Calculated properties

Within PBEsol at r2SCAN's lattice, N on C's site next to O on C's site in 4H-SiC (P63mc) (4H polytype, charge +1, C1 symmetry) is found to have a mean distance from O to 3 Si neighbours (for the defect's O) of 1.810 Å and a mean distance from N to 3 Si neighbours (for the defect's N) of 1.824 Å.